compound  symmetry  case  functional  remark  result
MgZrGa$_{6}$  Cm  -  r2SCAN  doubtful  energy relative to the P4/mmm ordering -2.420 meV per atom
AuNiSn  P-62m  -  HSE06  -  computed bandgap 0.00 eV
InAl3STe5  Cm  at 1.5 GPa  DD-r2SCANH  -  computed lowest direct bandgap 1.394 eV
CsNbCl3  P63/mmc  -  LDA  doubtful: a missing or small moment may come from starting with too little spin, or none  D(E) averaged from about 0.2 eV below to about 0.2 eV above E$_{F}$ 0.402 states/eV per atom
C$_{2}$H$_{3}$AuClN  P2$_{1}$/m  at 0.5 GPa  HSE06+D3(BJ)  -  computed lowest direct bandgap 4.670 eV
AgAuZnSiS4  I-4  -  GW (G0W0@HSE06)  -  computed lowest direct bandgap 2.180 eV
C$_{26}$H$_{26}$S$_{2}$  P-1  -  r2SCAN+D3(BJ)  doubtful  electron band mass 3.34 m_0
TiMn$_{2}$Se$_{6}$  P-3m1  at 1 GPa  rMS-RPBEl  -  D(E) averaged from about 0.2 eV below to about 0.2 eV above E$_{F}$ 0.287 states/eV per atom; spin polarization near the Fermi level 43.95 %; largest local magnetic moment (spin contribution) 3.208 Bohr magnetons
SnPbMg2Se2Te2  P3m1  -3% biaxial strain in the (0001) plane  HSE06  -  lowest photon energy hν with α ≥ 10 μm⁻¹ 2.714 eV; reflectance R at λ = 589 nm 27.41 %; n at 589 nm 3.197; extinction coefficient k at 589 nm 0.000; n at 193 nm 1.509; extinction coefficient k at 193 nm 1.713
BaSrNb$_{2}$O$_{6}$  Fm-3m  -  MACE-MPA-0 (machine-learned potential)  without LO-TO splitting  top zone-centre optical mode 657 cm⁻¹
K2S3  Cmc21  +1.6% uniaxial strain along [100]  PBEsol  -  softest optical mode frequency at q = 0 (negative if unstable) 62.15 cm⁻¹; mean clamped-ion dielectric constant 4.331; orientationally averaged refractive index in the long-wavelength limit 2.081
As4S3Te3  -  sheet, +1.5% biaxial strain in its plane  PBEsol  doubtful  ionization potential 6.00 eV
Fe$_{3}$GaC$_{2}$  P6$_{3}$/mmc  -  PBEsol  without LO-TO splitting  top zone-centre optical mode 649 cm⁻¹
Na$_{2}$Ga$_{2}$SeTe$_{3}$  Fmm2  -  PET-MAD-S 1.6 (machine-learned potential)  without LO-TO splitting  top zone-centre optical mode 248 cm⁻¹
AuCuS  Cmcm  -  SOGGA11  -  formation energy per atom -0.01 eV/atom
In$_{3}$AlNAs$_{3}$  P3m1  -  PET-OMat-S (machine-learned potential)  -  average volume per atom 24.4 Å³ per atom
orthorhombic WSnO$_{4}$  -  +1.2% shear strain between [010] and [001]  HSE06  -  energy relative to the unstrained structure 0.401 meV per atom; σ$_{shear}$ 0.774 GPa
Ba2VO4  I4/mmm  -  PBEsol  without LO-TO splitting  top zone-centre optical mode 494 cm⁻¹
C$_{18}$H$_{10}$Cl$_{2}$  P-1  -  DD-PBE0  -  computed lowest direct bandgap 2.541 eV
VBSe  R-3m  on the lattice of NbBSe  r2SCAN+rVV10  -  mean nearest-neighbour (NN) spacing 2.235 angstrom; average distance from the V site to its 9 nearest neighbors 2.399 angstrom
Ti$_{4}$NbGa$_{3}$  I4/mmm  -  PBEsol  -  D(E) averaged from about 0.2 eV below to about 0.2 eV above E$_{F}$ 0.477 states/eV per atom
Pt$_{7}$Ni$_{5}$  Pmm2  -1% biaxial strain in the (010) plane  HSE06  -  computed bandgap 0.00 eV
Sb5Ga2P6As  R3m  on the lattice of In5Ga2P6As  r2SCAN  -  D(E) averaged from about 0.4 eV below to about 0.4 eV above E$_{F}$ 0.350 states/eV per atom
C$_{28}$H$_{16}$N$_{2}$  C2/c  +1.2% shear strain between [010] and [001]  r2SCAN+D3(BJ)-ATM  -  energy relative to the unstrained structure 0.010 meV per atom; σ$_{shear}$ 0.029 GPa